At the HSE06-D3(BJ)//r2SCAN+rVV10 level, the reaction CH3* + H* → CH4(g) (recombinative desorption) at two bonded surface atoms (Al-CH3 and As-H) on otherwise clean AlAs(110) (1.36 nm² cell) (remark: its k-points omit Γ, so the gap may be too wide) shows a computed gap of the thin slab with its surface states (before the step) of 2.26 eV, a highest occupied level of the slab (before the step, relative to vacuum) of -5.90 eV, a lowest unoccupied level of the slab (before the step, relative to vacuum) of -3.65 eV, a computed gap of the thin slab with its surface states (at the transition state) of 2.27 eV, a computed gap of the thin slab with its surface states (after the step, with any gaseous product gone) of 2.20 eV and a highest occupied level of the slab (after the step, with any gaseous product gone, relative to vacuum) of -6.00 eV.
At the r2SCAN+rVV10 level, the reaction AsH3(g) → AsH2* + H* (dissociative adsorption; AsH2 goes to the Al atom and H to the N atom) at two bonded surface atoms (bare Al and bare N) on clean AlN(10-10) surface (1.23 nm² cell) (remark: its k-points omit Γ, so the gap may be too wide) shows a computed gap of the thin slab with its surface states (before the step) of 3.42 eV, a computed gap of the thin slab with its surface states (at the transition state) of 3.20 eV and a computed gap of the thin slab with its surface states (with the products adsorbed) of 2.89 eV.
According to r2SCAN+rVV10, the reaction BH2* → BH* + H* (decomposition of an adsorbed fragment; the group's H moves to a surface C atom that is bonded to its site) at two bonded surface atoms (C-BH2 and bare C) on otherwise H-covered diamond(110) (1.07 nm² cell) (remark: its k-points omit Γ, so the gap may be too wide; other bonds change too; the surface rearranged as it relaxed) has a computed gap of the thin slab with its surface states (at the transition state) of 1.96 eV.
According to HSE06-D3(BJ)//r2SCAN+rVV10, the etch step PF3(g) → F (on 1 Si) + PF2 (on 1 N and 1 Si) (PF3 breaking its P-F bond) on adsorbate-free β-Si3N4(0001) (1.50 nm² cell) (remark: the surface is metastable, as it has a lower form) has a computed gap of the thin slab with its surface states (before the step) of 3.77 eV, a highest occupied level of the slab (before the step, relative to vacuum) of -6.76 eV, a lowest unoccupied level of the slab (before the step, relative to vacuum) of -2.99 eV and a computed gap of the thin slab with its surface states (with the products adsorbed) of 3.77 eV.
According to r2SCAN+rVV10, the etch step (*O)2SiF2 + HF(g) + NH3(g) → (*O)SiF3 + *OH + NH3(g) (HF breaking the Si-O back bond, with NH3 as the proton's relay; once the site has reacted with 1 HF) on SiO2 (amorphous, free surface OH: 1.4 nm⁻²) (at the Si that starts bonded to F at 1.58, F at 1.58, O at 1.59 and O at 1.61 Å, whose 1.59 Å bond breaks, 1.45 nm² cell) (remark: one patch of a glass that a learned potential made; one site of one small amorphous model; other bonds change too; the product has a lower form; the surface is metastable, as it has a lower form) has a computed gap of the thin slab with its surface states (after the step, with any gaseous product gone) of 5.62 eV.
According to r2SCAN+rVV10, the etch step *InBr + HBr(g) → *InBr-Br + H (on 1 O), where Br is shared with In (HBr splitting its H-Br bond; once the site has reacted with 1 HBr) on clean bixbyite In2O3(111) surface (1.78 nm² cell) has a computed gap of the thin slab with its surface states (before the step) of 1.41 eV.
According to HSE06-D3(BJ)//r2SCAN+rVV10, the etch step *Cu + *OH + HCl(g) → *Cu-Cl + H2O(g) (HCl turning OH into H2O; once the site has reacted with 1 HCl) on bare Cu2O(111) slab (1.24 nm² cell) (remark: other bonds change too; the surface is metastable, as it has a lower form) has a computed gap of the thin slab with its surface states (after the step, with any gaseous product gone) of 1.01 eV, a highest occupied level of the slab (after the step, with any gaseous product gone, relative to vacuum) of -6.01 eV and a lowest unoccupied level of the slab (after the step, with any gaseous product gone, relative to vacuum) of -5.00 eV.
At the HSE06-D3(BJ)//r2SCAN+rVV10 level, the reaction H2O → OH* + H* (dissociative adsorption) on bare Si(100) in the buckled-dimer p(2×2) phase (1.18 nm² cell) (remark: its k-points omit Γ, so the gap may be too wide; the path was followed in a higher electronic state) shows a computed gap of the thin slab with its surface states (with the products adsorbed) of 0.92 eV.